RPBE + dilute-defect thermodynamics predicts that antisite Al on the Ru sublattice in ruthenium aluminide in Pm-3m (remark: not checked against measurements; uses lower magnetic states in which it wasn't relaxed) has an Arrhenius formation energy at 300 °C at exact stoichiometry of 1.06 eV, an apparent defect formation energy at 300 °C, 0.2 at.% excess Al of 0.00 eV and an apparent defect formation energy at 300 °C, 0.2 at.% excess Ru of 2.11 eV.
r2SCAN on r2SCAN+rVV10 geometries gives an O atom (in C7H12HfNO2; bonded to H, O and Hf; donating an H bond to O) of the adsorbed product of the step O-Hf(C5H5)(NMe2)2* + H2O2 → O-Hf(C5H5)(NMe2)(OOH)* + HNMe2 (earlier: HfCp(NMe2)3 binds at O-H and loses NMe2 as HNMe2) on SiO<sub>2</sub>(101) (α-cristobalite, single SiOH: 4.9 nm⁻²) (surface coverage 0.61 nm⁻²) (remark: the product may have lower forms; less sure, as electrons probably drifted into a level that the hole pulls down) an atoms-in-molecules (AIM) charge on O with the core vacancy present and its charge counted of -0.48 e and an increase in the adsorbate's Bader electron population with the core hole (an overestimate of the charge transfer) of 0.11.
r2SCAN meta-GGA predicts that oxygen vacancy (V_O) in low-density amorphous InGaZnO<sub>4</sub> (ρ = 5.24 g/cm³) (mean over O sites coordinated by 2 In and 1 Zn) (remark: a learned potential made the glass; not checked against measurements) has an energy referenced to the average over O sites, charge +2 of -0.42 eV.
RPBE ΔSCF on r2SCAN+rVV10 geometries predicts that a surface Ru atom (bonded to H and 9 Ru; 1.2 Å below the adsorbate-free surface's top heavy atom) beside reacted SiH2(NMe2)2 (split into C4H12N2Si (on O and Ru) and 2 × H (on Ru)) on O(2×2)/Ru(0001) surface with hcp-site O at 1/4 ML coverage (surface coverage 0.99 nm⁻²) (remark: its lab check passed, but had no case like this; other products may be lower) has a Ru 3d5/2 BE (vs. E<sub>F</sub>, one-point calibration to experiment) of 279.49 eV and a XPS chemical shift of Ru 3d5/2 from the substrate component of -0.50 eV.